With r2SCAN with HSE06 band edges, we obtain for ScAs on diamond(111) (remark: this method failed its lab check) an electron barrier of 3.88 eV and a hole barrier of 1.41 eV.